Computed values

[DFT (LDA)] rhombohedral ordered Al0.8Ga0.2N in R-3m: direction-averaged hole mass mh (harmonic mean) = 0.994 m_e
[DFT (PBEsol)] orthorhombic BaSrHf2O6 in Cmmm, -0.75% uniaxial strain along [100]: ΔE vs. the undeformed cell = 0.758 meV atom⁻¹, σ_uniaxial (tensile > 0) = -2.135 GPa
[DFT (PBE)] Sc2GaN3 in Cm: direction-averaged hole mass mh (harmonic mean) = 0.487 m_e
[DFT (r2SCAN)] orthorhombic InAl5As6 in Pmm2: direction-averaged hole mass mh (harmonic mean) = 0.392 m_e, VRH shear modulus G = 41.86 GPa, E_Hill = 105.4 GPa, isotropic Poisson ratio (VRH) = 0.258, calculated Vickers hardness (empirical relation) = 6.322 GPa